First-principles data

crystal, symmetry, theory, result
Br2 S1 Sr2, #166, r²SCAN+rVV10, mass density 3.745 g/cm3; average nearest-neighbor distance ⟨d_NN⟩ 3.028 Å; a-axis length 4.383 Å; unit-cell parameter c 29.36 Å; Sr-site bond length averaged over the 6 nearest neighbours 3.037 Å
F1 Nb2 O7 Sb1, #65, r²SCAN, E_form -2.59 eV per atom